First-principles data

With anisotropic Eliashberg theory in r²SCAN, we obtain for CaLa2In3 in P-3m1 a superconducting temperature by anisotropic Eliashberg theory in r2SCAN, with any correction for spin-orbit coupling of 1.1 K.